First-principles data

formula & case & theory & remark & result \\
\hline
indium gallium oxide (amorphous, 1 In per 2 Ga) & O atom (neighbours Ga at 1.81 Å (which has 4 O), Ga at 1.90 Å (6 O), In at 2.02 Å (5 O); 2.5 Å from the defect) at an O vacancy holding one H (charge +1; as H on metal; the missing O was bonded to 2 In and 2 Ga; nearest metals Ga at 1.8 Å, Ga at 2.2 Å, In at 2.3 Å, In at 2.7 Å and Ga at 3.5 Å) & HSE06 on r2SCAN geometries & such values missed their lab check; a learned potential made the glass; includes a lasting rearrangement of the glass & ¹⁷O quadrupolar coupling constant C_Q 5.68 MHz; ηQ 0.08 \\
amorphous In-Ga-Zn oxide (In:Ga:Zn = 5:1:6) & O atom (bonded to 1 In and 2 Zn; 3.16 Å from the defect) at an O vacancy holding one H (charge -1; as H on metal; the missing O was bonded to 1 In, 1 Ga and 1 Zn; nearest metals Ga at 1.6 Å, In at 2.2 Å, Zn at 2.9 Å, In at 3.3 Å and In at 3.5 Å) & HSE06 on r2SCAN geometries & such values missed their lab check; a learned potential made the glass; it may ionize in a larger cell; metals trap two of the electrons, and in HSE06 such forms are almost never as stable as charge +1 & ¹⁷O quadrupolar coupling constant C_Q 4.94 MHz \\
glassy InGaZnO4 & O atom (bonded to 1 In, 1 Ga and 2 Zn; 2.65 Å from the defect) at an O vacancy holding one H (charge -1; as H on metal; the missing O was bonded to 2 In, 1 Ga and 1 Zn; nearest metals In at 1.6 Å, In at 2.0 Å, Zn at 2.2 Å, Ga at 3.3 Å and Ga at 3.4 Å) & HSE06 on r2SCAN geometries & such values missed their lab check; a learned potential made the glass; metals trap two of the electrons, and in HSE06 such forms are almost never as stable as charge +1; the sign means little, as η is near 1 & ¹⁷O quadrupolar coupling constant C_Q 3.92 MHz \\
non-crystalline In–Ga–Zn oxide with [In]:[Ga]:[Zn] = 2:1:2 & O atom (bonded to 2 Ga and 1 Zn; 3.81 Å from the defect) at interstitial H (charge -1; as H on metal; nearest metals Zn at 1.7 Å, Zn at 1.7 Å, In at 2.7 Å, In at 3.2 Å and Zn at 3.4 Å) & r2SCAN & such values missed their lab check; a learned potential made the glass; usually not the lowest form at this charge & ¹⁷O quadrupolar coupling constant C_Q -4.91 MHz; ηQ 0.64 \\
non-crystalline In–Ga–Zn oxide with [In]:[Ga]:[Zn] = 2:1:1 & O atom (bonded to 2 In and 2 Zn; 2.43 Å from the defect) at interstitial H (charge -1; as H on metal; nearest metals Zn at 1.7 Å, Zn at 1.8 Å, In at 2.1 Å, In at 3.1 Å and In at 3.3 Å) & r2SCAN & such values missed their lab check; a learned potential made the glass; usually not the lowest form at this charge & ¹⁷O quadrupolar coupling constant C_Q 1.63 MHz; ηQ 0.26 \\
non-crystalline In–Ga–Zn oxide with [In]:[Ga]:[Zn] = 1:2:1 & O atom (bonded to 3 Ga; 2.93 Å from the defect) at an O vacancy holding one H (charge +1; as H on metal; the missing O was bonded to 3 Ga; nearest metals Ga at 1.7 Å, Ga at 2.7 Å, Zn at 3.2 Å, Ga at 3.3 Å and Zn at 3.5 Å) & HSE06 on r2SCAN geometries & such values missed their lab check; a learned potential made the glass & ¹⁷O quadrupolar coupling constant C_Q 5.15 MHz \\
non-crystalline In–Ga–Zn oxide with [In]:[Ga]:[Zn] = 2:2:1 & O atom (bonded to 1 In, 1 Ga and 2 Zn at 1.84 to 2.27 Å), defect-free, quenched sample 4 & HSE06 on r2SCAN geometries & such values missed their lab check; a learned potential made the glass & ¹⁷O quadrupolar coupling constant C_Q 2.20 MHz \\
non-crystalline In–Ga–Zn oxide with [In]:[Ga]:[Zn] = 1:3:2 & O atom (bonded to 2 Ga and 1 Zn at 1.82 to 2.02 Å), defect-free, quenched sample 5 & LAK on r2SCAN geometries & such values missed their lab check; a learned potential made the glass & ¹⁷O quadrupolar coupling constant C_Q 3.82 MHz \\